DFT results

hydrogen interstitial (H_i) in a-In-Ga-Zn-O with In:Ga:Zn = 2:1:2
functional: DFT-r2SCAN
remark: a learned potential made the glass; not checked against measurements
standard deviation over sites of the lowest single-hop barrier for proton transfer to another O, charge +1: 0.25 eV

interstitial F atom at the (210) boundary of a Σ5 [001] symmetric tilt bicrystal of CsCl-type NiAl, 1.36 solute atoms/nm²
functional: RPBE
remark: not checked against measurements
E_seg at the most stable site vs. the same site type in bulk NiAl (negative if bound): -1.90 eV

H-passivated Si(100)-2×1 surface made up of H–Si–Si–H dimers, band of the Si-H stretch of SiH bonded to three Si (2 modes per cell) at the reacting site after the step Si-H* + Hf(NEtMe)4 → Si-Hf(NEtMe)3* + HNEtMe, 1.2 nm² supercell
functional: r2SCAN+rVV10
remark: not checked against measurements; this method's intensities are noisy on Si and Ge, and weak ones by twofold or more; the product may have lower forms
IR intensity per cell with the field normal to the surface: 29 km/mol

a-InGaZnO4 at a low density of 4.75 g/cm³, O atom (neighbours Ga at 1.85 Å (which has 3 O), In at 2.05 Å (5 O), In at 2.14 Å (5 O); 5.68 Å from the defect) at an O vacancy holding one H (charge 0; as H on metal; the missing O was bonded to 1 Ga and 3 Zn; nearest metals Ga at 1.6 Å, Zn at 1.8 Å, Zn at 2.2 Å, Zn at 3.7 Å and Zn at 3.8 Å)
functional: LAK on r2SCAN geometries
remark: a learned potential made the glass; this form is never the stable one in HSE06
spin-up minus spin-down s-electron count in the atomic PAW sphere: 0.007 electrons
p-electron spin moment of the atom within its PAW sphere: 0.047 electrons

OH-terminated amorphous Al2O3 (7.2 OH nm⁻²), tricarbonyl(trimethylenemethane)ruthenium adsorbed on a full inhibitor layer of butylphosphonic acid (bound by BuPO3H2 + OH* → PC4H10O3* + H2O; 5.4 per nm²), less one molecule per cell,, 1.11 nm² slab cell, gas phase at 10 Pa
functional: transition-state theory on HSE06-D3(BJ)//r2SCAN+rVV10
remark: not checked against measurements; one patch of a glass that a learned potential made; the reference layer relaxed to a lower form; the slab has a lower form; with estimated vibrations
log10 of the equilibrium fractional coverage by the intact molecule at 250 °C, ignoring reactions: -8.9

wurtzite AlN (space group P63mc), nearest-neighbor V_{Al}–H_{i} pair, charge 0, spin 1, about Cs symmetry, nucleus: Al with 4 N at 1.84 to 1.92 Å, 4.55 Å from the atom with the most spin
functional: DFT-HSE06
remark: the isotropic part lacks core polarization
smallest-magnitude principal value of the ²⁷Al hyperfine tensor: -3.17 MHz
intermediate-magnitude principal value of the ²⁷Al hyperfine tensor: -4.68 MHz
²⁷Al principal hyperfine constant A_ii (largest in magnitude): -4.68 MHz

Ga-Zn-O in the amorphous phase (Ga:Zn at. ratio 5:1), O atom (bonded to 3 Ga; 3.76 Å from the defect) at an O vacancy holding two H (charge +2; as one H on metal and a hydroxyl; the missing O was bonded to 2 Ga and 2 Zn; nearest metals Ga at 1.8 Å, Zn at 2.2 Å, Ga at 2.3 Å, Zn at 2.5 Å and Ga at 3.2 Å)
functional: DFT-r2SCAN
remark: such values missed their lab check; a learned potential made the glass
C_Q(¹⁷O): 4.27 MHz
η_Q: 0.82

[MoOF3(OH)(H2O)](aq), distorted octahedron, spin multiplicity 1
functional: B3LYP-D4/C-PCM with no outer waters
minimum Mo–F bond length: 1.889 Å
length of the longest molybdenum–fluorine bond: 1.902 Å
Mo–oxo bond length: 1.664 Å
Mo–OH distance: 1.853 Å
r(Mo–O_water): 2.375 Å

W (space group Im-3m), Rh_W at the 1/2⟨111⟩ screw dislocation, Burgers vector b = 1/2⟨111⟩, ξ = ⟨111⟩, linear defect density of 1 per 8.2 Å
functional: DFT-PBEsol
d_NN(Rh) at the dislocation core: 2.66 Å
Löwdin Q(Rh), core site: 0.19 e
distance of the lowest-energy site from the dislocation core centre: 1.5 Å
Voronoi excess volume of its most favourable core site before segregation: 3.4 %

gas-phase ion-pair formation e⁻ + InMePh → InMe⁺ + Ph⁻ + e⁻
functional: r2SCAN-D4//ωB97X-D3(BJ)
remark: not checked against measurements
thermodynamic threshold energy at 0 K: 7.89 eV

the reaction Ru(Me-amd)2(CO)2* → Ru(Me-amd)(CO)2* + Me-amd* on Ru(0001) precovered with 10.1 H per nm², 1.59 nm² cell, Me-amd: N,N'-dimethylacetamidinate
functional: rev-vdW-DF2
remark: this method missed its lab check on clean surfaces' barriers; the search may have missed a lower arrangement of the layer; DFT didn't follow the whole path; the clean surface's value is doubtful
difference in gas-referenced transition-state energy between the covered and clean surfaces (covered − clean): 0.75 eV

Ti substituting for Rh at the Σ3 (111)[1-10] symmetric tilt grain boundary in CsCl-type RhAl, most stable site, one solute atom per 0.61 nm²
functional: DFT-r2SCAN
shortest Ti-Al distance from the solute: 2.79 Å
shortest Ti-Rh distance from the solute: 3.10 Å
atomic magnetic moment of the Ti solute, Hirshfeld partitioning: 1.24 μB
volume of the Voronoi polyhedron around the Ti solute: 17.1 Å^3

gas-phase dissociation Ru(PhEt)(dmbd)⁺ → Ru(dmbd)⁺ + PhEt, PhEt: ethylbenzene, dmbd: 2,3-dimethylbutadiene
functional: ωB97M-V//ωB97X-D3(BJ)
remark: not checked against measurements
energy of dissociation at 0 K: 3.15 eV

MgO (space group Fm-3m), P_{O} center, charge 0, spin 1/2, about D3d symmetry, nucleus: O with 6 Mg at 2.09 to 2.10 Å, 5.95 Å from the atom with the most spin, mean of 6 alike
functional: PBEsol on HSE06 geometries
isotropic hyperfine interaction with the oxygen-17 nucleus: -0.67 MHz
electron–nuclear dipolar coupling constant T for ¹⁷O (A∥ = A_iso + 2T): -0.49 MHz
e²qQ/h for ¹⁷O: 0.10 MHz
site spin magnetisation (Voronoi-cell integration): 0.003 electrons

Ga-Zn-O in the amorphous phase (Ga:Zn at. ratio 2:1), Ga atom (bonded to 4 O; 3.40 Å from the defect) (the higher in shift of 2 such) at an O vacancy holding two H (charge 0; as two H on metals; the missing O was bonded to 3 Ga; nearest metals Ga at 1.9 Å, Ga at 2.0 Å, Ga at 2.4 Å, Ga at 3.3 Å and Ga at 3.4 Å)
functional: DFT-r2SCAN
remark: not checked against measurements; a learned potential made the glass; with the core hole its sign may differ
initial-state contribution to the Ga 1s binding energy shift from the average over Ga atoms in the defect-free film: 0.13 eV
initial-state contribution to the Ga 1s binding energy shift, referenced to the same atom with no defect present: -0.07 eV

diamond (C), Ti_{C} center, in the q = 0 charge state
functional: DFT-r2SCAN
remark: such values missed their lab check
mean initial-state C 1s binding energy shift of 3 atoms at 1.8 Å from the defect centre, relative to the pristine crystal: -1.72 eV
C 1s binding energy shift relative to defect-free bulk in the initial-state approximation (single atom 2.1 Å from the defect centre): -1.80 eV
mean initial-state C 1s binding energy shift of 3 atoms at 2.2 Å from the defect centre, relative to the pristine crystal: 0.57 eV
mean initial-state C 1s binding energy shift of 3 atoms at 2.5 Å from the defect centre, relative to the pristine crystal: 0.62 eV
mean initial-state C 1s binding energy shift of 5 atoms at 2.6 Å from the defect centre, relative to the pristine crystal: -0.03 eV

reaction Sc(Cp)* → Sc(cyclo[CCHCHCHCH])* + H* on Al/Sc-terminated Al3Sc(111) precovered with 13.8 Al per nm², 1.16 nm² surface supercell
functional: RPBE//rev-vdW-DF2
activation energy (E_a) relative to the adsorbed reactant state: 1.98 eV
difference in gas-referenced transition-state energy between the covered and clean surfaces (covered − clean): 0.81 eV

bare molybdenum (110) substrate, band of the up-and-down vibration of H bonded to three Mo (mixed with the in-plane vibration of H bonded to three Mo; one mode per cell) at the reacting site after the step NH3 → NH2* + H* (NH3 dissociates at a bond to H), 1.1 nm² supercell
functional: r2SCAN+rVV10
remark: such values missed their lab check in r2SCAN+rVV10; the product may have lower forms
ω_harm: 1205 1/cm
harmonic frequency with H replaced by D: 853 1/cm

the reaction TiBr4* → TiBr3* + Br* on Si-terminated C54-TiSi2(111) precovered with 10.3 Cl per nm², 1.36 nm² cell
functional: harmonic transition-state theory on optB88-vdW//rev-vdW-DF2
remark: the same calculation in rev-vdW-DF2 missed its lab check on clean surfaces' barriers; the layer has a lower arrangement that the search missed; the saddle has no imaginary mode on a rigid slab; the surface itself rearranges; counts from the reactant's rearranged layer; the top may be too high, as its layer is in a higher form than the reactant's; may include a further rebuilding of the surface; may be too fast, as any rise to the separated fragments isn't counted
base-10 logarithm of the reaction probability per incident gas molecule at 300 °C, if not blocked by the layer: -9.0

gas-phase reaction Ir(thd)(chd) + H2 → IrH(chd) + Hthd, chd: 1,3-cyclohexadiene, thd: 2,2,6,6-tetramethyl-3,5-heptanedionato
functional: ωB97M(2)//PBE0-D3(BJ)
remark: not checked against measurements
enthalpy change of the reaction at 298 K: 174.5 kJ/mol

MgNi6Si6 (space group P6/mmm), structure optimized with r2SCAN
functional: r2SCAN + Boltzmann transport with a constant mean free path
remark: this method missed its lab check; so anisotropic that a polycrystal's value can lie far from the mean
1/(e·abs(mean R_H)) at 295 K: 2.50 ×10²² cm⁻³
Hall mobility per nm of mean free path at 295 K: 1.69 cm2/V·s

ZrSe2/In2S3 heterobilayer with polar α-In2Se3-type In2S3, 1×1/1×1 stacking, polar layer strained to match, polarization pointing toward ZrSe2 on its tetrahedral side
functional: optB86b-vdW
remark: not checked against measurements
valence band edge referenced to the upper vacuum level: -5.507 eV
conduction band edge with respect to the vacuum level above the slab: -5.322 eV

gaseous TaI3, name: tantalum triiodide
functional: B2GP-PLYP-D3(BJ)//ωB97X-D3(BJ)
remark: not checked against measurements; a ground state's spin is unsure
IP_vert: 6.83 eV
adiabatic ionization potential: 6.78 eV
EA_ad: 1.81 eV

complexation reaction [MoO4]²⁻ + H3PO4 = [MoO2(PO4)(OH)(H2O)]²⁻ in water, ligand, in any protonation state: phosphate
functional: PBE0-D3(BJ)/SMD//B3LYP-D4 with no outer waters
remark: not checked against measurements, and ωB97M-V/SMD's mean absolute error on binding constants is 8.1 log units
log K_eq at 25 °C: 5.5

the gas-phase dissociation SH(OMe)⁺ → SH⁺ + OCH3
functional: ωB97M-V//ωB97X-D3(BJ)
remark: not checked against measurements
energy of dissociation at 0 K: 4.10 eV

amorphous Al2O3 on amorphous SiO2, mean line of the regular O atoms inside the amorphous SiO2 in a stack
functional: HSE06 ΔSCF
remark: one small model of the interface; includes this model's interface dipole
O 1s CLS vs. mean BE inside a-Al2O3: 0.68 eV

zinc-blende InP (space group F-43m), F on P's site
functional: r2SCAN+rVV10 with HSE06 band edges
remark: a lower state may be missing
transition level (2+/0) above E_v: 0.57 eV
transition level (2+/0) below E_c: 0.84 eV

hydrogen-passivated (2×1) reconstruction of the silicon (001) surface, outside the reaction site, reaction Cl* + H* → HCl(g) (recombinative desorption) at facing atoms of two dimer rows (Ge-Cl and Ge-H), surface cell area 2.36 nm²
functional: HSE06-D3(BJ)//r2SCAN+rVV10
remark: not checked against measurements; a state with two lone dangling bonds may have a lower, spin-polarized form
reaction energy to the separated products: 2.46 eV

Ga-Zn-O in the amorphous phase (Ga:Zn at. ratio 1:5), Zn atom (neighbours O at 1.96, 1.99, 2.00 and 2.02 Å; nearest metal Ga at 2.94 Å; 4.1 Å from the defect) at interstitial H (charge 0; as H on metal; nearest metals Zn at 1.7 Å, Zn at 1.7 Å, Zn at 2.4 Å, Ga at 3.0 Å and Ga at 3.3 Å)
functional: LAK on r2SCAN geometries
remark: a learned potential made the glass; this form is never the stable one in HSE06
spin-up minus spin-down s-electron count in the atomic PAW sphere: -0.002 electrons
p-electron spin moment of the atom within its PAW sphere: 0.000 electrons
local d spin magnetization in the PAW sphere: 0.007 electrons

clean NiSi(010) slab (Miller indices referred to the Pnma cell with b shortest), surface Ni atom (bonded to 4 Si, and to 2 C of the adsorbate; 0.2 Å above the adsorbate-free surface's top heavy atom) beside intact adsorbed benzene, 0.89 nm⁻² coverage
functional: RPBE ΔSCF on r2SCAN+rVV10 geometries
remark: its lab check passed, but had no case like this; the thin slab distorts; the surface is metastable, as it has a lower form
ΔBE(Ni 2p3/2) vs. the substrate peak: -0.54 eV

2H-MoS2 (space group P63/mmc), Zr on Mo's site, with the pure elements as reservoirs
functional: r2SCAN+rVV10 with HSE06 band edges
remark: not checked against measurements
formation energy with the Fermi level at midgap: -1.17 eV
q minimizing the formation energy E_f(q) at E_F = E_g/2 above the VBM: -1 e

O vacancy filled by one H in amorphous In-Ga-Zn oxide, In:Ga:Zn atomic ratio 1:4:1, H bound to Ga/In at 1.75/1.95 Å, q = +1, no O closer to H than the one at 2.61 Å
functional: DFT-r2SCAN
remark: a learned potential made the glass; this method's wavenumbers just missed their lab check
frequency of the highest harmonic H mode: 1417 1/cm
net atomic charge of H from Bader analysis: -0.47 e